At the HSE06 ΔSCF on r²SCAN geometries level, a Ga atom (neighbours O at 1.86, 1.90, 1.95 and 1.99 Å; H at 1.72 Å; nearest metal Ga at 3.00 Å; 1.72 Å from the defect) at an O vacancy holding two H (charge +2; as one H on metal and a hydroxyl; the missing O was bonded to 2 In and 2 Ga; nearest metals Ga at 1.8 Å, In at 2.0 Å, Ga at 2.4 Å, In at 2.6 Å and In at 3.7 Å) in amorphous InGaZnO4 (cooled at 270 K/ps) (remark: not checked against measurements; a learned potential made the glass; without the cell's charged background, about 0.2 eV higher per unit of positive charge) shows a core-level Ga 2p binding-energy shift (relative to its element's mean in the defect-free film) of 0.37 eV.
At the HSE06 ΔSCF on r²SCAN geometries level, interstitial Li in β-Ga2O3 (C2/m) (charge +1, atom: Ga with 6 O at 1.88 to 2.13 Å and 1 Li at 2.30 Å, 2.3 Å from the defect) (remark: such values missed their lab check, which had only other elements) shows a core-level Ga 2p binding-energy shift (relative to the same site in the perfect crystal) of 0.65 eV and a core-level Ga 2p binding-energy shift (relative to the mean over Ga's sites in the perfect crystal) of 0.60 eV.